First-principles data

* unsupported (010) nanosheet comprising 6 cationic layers of m-Hf₀.₅Zr₀.₅O₂ (P21/c), alternating Hf and Zr planes, 1 H₂O adsorbed per 27 Å² cell on each surface: HSE06 on r²SCAN+rVV10 geometries (remark: not checked against measurements; sensitive to the arrangement of H; the k-mesh can miss a band edge) ionisation energy I measured to the upper of the slab's two vacuum levels 7.85 eV, ionisation potential referenced to the lower of the two faces' vacuum levels 7.62 eV, electron affinity χ on the side with the higher vacuum level 2.31 eV, depth of the conduction band minimum below the lower of the two surface vacuum levels 2.08 eV, calculated band gap (counting any surface states) 5.54 eV
* unsupported 4-cation-layer (001) slab cleaved from ferroelectric o-ZrO₂ (Pca21), polar axis along c, 2 H₂O adsorbed on each surface and 1 H⁺ transferred from the positive to the negative surface per 27 Å² cell: r²SCAN+rVV10 (remark: the same calculation in HSE06 missed its lab check; sensitive to the arrangement of H; the k-mesh can miss a band edge) IE from the bulk valence band edge (P⁺ face) 6.10 eV, depth of the bulk valence band maximum below the vacuum level of the negative polar face 5.70 eV
* antipolar Pbca HfO₂ (010) slab in vacuum (4 cation layers), indexing cell: 10.0 × 5.2 × 5.0 Å, adsorbates: none: r²SCAN+rVV10 (remark: the same calculation in HSE06 missed its lab check; it may have no barrier to the lower form; only metastable; the k-mesh can miss a band edge) IP (bulk VBM, average of both sides) 9.23 eV
* freestanding (111) film of orthorhombic TiO₂ (brookite, space group Pbca) with a thickness of 2 cation layers, indexing cell: 9.2 × 5.4 × 5.1 Å, adsorbates: none: one-shot HSE06 on r²SCAN+rVV10 orbitals and geometries (remark: this method missed its lab check; the k-mesh can miss a band edge) IE from the bulk valence band edge (higher-E_vac face) 8.09 eV, ionisation potential from the bulk valence band maximum at the lower-vacuum-level face 7.98 eV